NaHf2(AsO4)3 (R-3c, rhombohedral), Pr incorporated on the Na sublattice / HSE (remark: 4f levels left out) / transition level above valence band (+2/0) 3.63 eV / transition level below conduction band (+2/0) 2.57 eV / transition level above valence band (0/-2) 4.26 eV / transition level below conduction band (0/-2) 1.94 eV
Cu2CdSiSeS3 (Cm, monoclinic), F incorporated on the Se sublattice / r²SCAN with HSE06 band edges / transition level above valence band (+1/-1) 1.88 eV / transition level below conduction band (+1/-1) 0.21 eV